CuBSSe in Cc, monoclinic | PBEsol | conduction-band effective mass 0.43 m0
TaZr$_2$Ru$_4$Ge$_2$Si$_2$ in Immm, orthorhombic | optB88-vdW | N(E) within ~0.4 eV of E$_F$ 0.561 states/eV per atom